Simulation summary

Crystal & System & Theory & Remark & NQCC C_Q for ¹⁷O [MHz] \\
\hline
amorphous InGaZnO4 & O atom (bonded to 1 Ga and 3 Zn; 3.29 Å from the defect) at interstitial H (charge -1; as H on metal; nearest metals Zn at 1.7 Å, In at 1.9 Å, Zn at 2.7 Å, In at 2.9 Å and Ga at 3.3 Å) & LAK on r2SCAN geometries & such values missed their lab check; a learned potential made the glass; usually not the lowest form at this charge; includes a lasting rearrangement of the glass & -3.43 \\